Calculated properties

- zinc-blende SZn, chromium in an interstitial position: r2SCAN Bader charge of the Cr atom (defect charge +3) 1.36 e, Bader charge of the Cr atom (defect charge +2) 1.18 e, Bader charge of the Cr atom (defect charge +1) 0.86 e, Bader charge of the Cr atom (defect charge 0) 0.76 e